Simulation summary

Formula  Space group  Method  DOS(EF) [per eV per atom]
NiCuZnGa  No. 99  r2SCAN  0.33
Hf2TiB2  No. 71  r2SCAN  0.34
YRhGe3  No. 107  r2SCAN  0.27
Ba2CeCu2Te5  No. 12  r²SCAN+rVV10  0.72
CrRu5Ga4  No. 123  r2SCAN  0.67
TiV3Zn2C2  No. 156  r2SCAN  0.65
Sr3Fe2RuO9  No. 123  r²SCAN+U  0.062
TcAl6  Cmcm  r2SCAN  0.22
Mg8Pd2Ag  Cm  r2SCAN  0.33
TaSi2  No. 139  r2SCAN  0.26
ZrPd9Al2  No. 123  r2SCAN  0.52
Pd7ZnP2Te2  I4/mmm  r2SCAN  0.39
Sr2Zn2Bi3  Cmcm  r²SCAN+rVV10  0.17
ScAu2Zn3  No. 191  r2SCAN  0.31
La2Pd4InAl  No. 164  r2SCAN  0.48
YNi2Al5  No. 71  r2SCAN  0.28
V3Zn4  No. 11  r2SCAN  0.42
La5SbS4  No. 139  r²SCAN+rVV10  0.47
Tl5Ce2F12  C2/m  r²SCAN+U  0.53
Lu2Ni17  No. 194  r2SCAN  1.01
Y4PdSe3  Cmmm  r2SCAN  0.48
CrPt5Sb  P4/mmm  r2SCAN  0.79
FePdCu  No. 11  r2SCAN  0.44
Nb4SnGeB2  P-6m2  r2SCAN  0.53